First-principles data

Al$_3$Ga$_2$InSb$_6$ (Pm, no. 6), Zn dopant on a Ga site (ZnGa) (site 1 of 2), substitution level 1/8
functional: DFT (PBEsol)
remark: doubtful
substitution energy: 0.4 eV